Computed values

[ωB97M-V/C-PCM//B3LYP-D4 with no outer waters] reaction [In(C2H4NO2)(H2O)4]²⁺ + C2H4NO2⁻ ⇌ [In(C2H4NO2)2(H2O)2]⁺ + 2 H2O in aqueous solution, ligand, in any protonation state: glycinate (remark: the same calculation in ωB97M-V/SMD missed its lab check): log K for binding at 25 °C = 24.0
[harmonic transition-state theory on optB88-vdW//rev-vdW-DF2] the reaction AlBrCl* → AlCl* + Br* on Al-terminated γ-TiAl(110) (remark: the same calculation in rev-vdW-DF2 missed its lab check on barriers): log10 of the forward rate coefficient in s⁻¹ at 200 °C = 9.8, log10 of the forward rate coefficient in s⁻¹ at 300 °C = 10.3, log10 of the forward rate coefficient in s⁻¹ at 400 °C = 10.6, log10 of the site-normalized backward rate constant in s⁻¹ at unit coverages, 300 °C = 11.5